DFT results

Within WC, HfSnS4 (Pnc2) (remark: doubtful: it includes the strain energy of another functional's geometry) is found to have a mixing enthalpy with respect to Pbcn SnS2 and Pbcn HfS2 of 9.761 meV/atom.